DFT results

formula & symmetry & case & experiment & theory & remark & result \\
\hline
InAl4P2Sb3 & R3m & - & - & MGGAC & - & conduction-band effective mass 0.22 m_e \\
NbTi2Mo & Fm-3m & - & - & HSE06 & - & theoretical band gap 0.00 eV \\
RuAl2 & Fddd & +1.5% uniaxial strain along [010] & - & MACE-MPA-0 (machine-learned potential) & - & minimum optical phonon frequency ω_min at the Γ point (imaginary modes negative) 126.0 cm-1 \\
BaPtZn2Si & I4mm & in the unit cell of BaPtZn2Ge & - & HSEsol & - & theoretical band gap 0.00 eV \\
Cu2GaAlTe4 & I-42m & - & - & PBEsol & - & shear modulus (VRH average) 25.75 GPa; aggregate Young's modulus Y (VRH) 67.17 GPa; C11 78.75 GPa; C12 46.17 GPa; C13 46.28 GPa \\
AgPbSeF & P4/nmm & -1% isotropic strain within the (001) plane & - & r2SCAN & - & minimum optical phonon frequency ω_min at the Γ point (imaginary modes negative) 34.82 cm-1; ⟨ε∞⟩ 8.517; orientationally averaged refractive index in the long-wavelength limit 2.918 \\
CaAu2AgZn2 & P-3m1 & - & - & MACE-MPA-0 (machine-learned potential) & without LO-TO splitting & highest-frequency Γ mode without LO–TO splitting 155 cm-1 \\
Ga3Al2N4Sb & Cm & - & - & r2SCAN+SOC & - & average DOS within approximately ±0.2 eV of the Fermi level 0.129 states/eV per atom \\
NbNi5 & P-62m & - & - & HSE06 & - & average DOS within approximately ±0.2 eV of the Fermi level 0.569 states/eV per atom; shear modulus (VRH average) 74.17 GPa; aggregate Young's modulus Y (VRH) 200.4 GPa; C11 322.5 GPa; C12 196.6 GPa; C13 145.9 GPa \\
LaGe2Al2 & I4/mmm & - & - & HSE06 & - & average DOS within approximately ±0.2 eV of the Fermi level 0.330 states/eV per atom \\
ordered Mg0.75Zn0.25O & Pm-3m & at a pressure of 5 GPa & - & r2SCAN & - & a-axis length 4.181 Å; density ρ 4.597 g/cm3; mean nearest-neighbor separation 2.090 Å; min. Mg–1NN distance 2.090 Å; maximum distance from Mg to its first-shell neighbors 2.090 Å; volumetric change -2.654 % \\
ZrTa3Si2Ge2Te4 & Fmm2 & - & - & HSE12s & - & average DOS within approximately ±0.4 eV of the Fermi level 0.324 states/eV per atom \\
In3Ga2AsSb4 & R3m & uniaxial strain ε = -2.25% along [0001] & - & SOGGA & - & mean atomic volume 30.2 Å^3/atom \\
Al2GeS & I-42d & - & - & HSE06 & - & theoretical minimum vertical band gap 2.143 eV; harmonic mean of the directional hole effective masses 0.537 m_e \\
Mg4Zn3O7 & I4/mmm & - & - & PBEsol & - & mean atomic volume 9.5 Å^3/atom \\
silver(I) carbonate & P2_1/m & -1.5% isotropic strain within the (010) plane & unstrained Ag2CO3 (monoclinic, P21/m): band gap 2.5 eV & HSE06 & doubtful: it relaxed to a cell whose proportions differ from the given one's by over 8% & theoretical band gap 1.97 eV \\